When the monoclinic Y2Zr2N3 (001) surface in No. 12 (16.6 Å film) is calculated with HSE, the density of states within about 0.2 eV of the Fermi level is 0.378 states/eV per atom.
When Ti2Pt3Zn2 in R-3m is calculated with SevenNet-0 (machine-learned potential), the lowest optical phonon at the zone centre (negative if imaginary) is 45.88 cm⁻¹.